Calculated properties

| formula | system | method | surface formation energy [J/m²] |
|---|---|---|---|
| half-Heusler lithium zinc arsenide (110) | t_film = 8.3 Å | r²SCAN+D3(BJ) | 0.79 |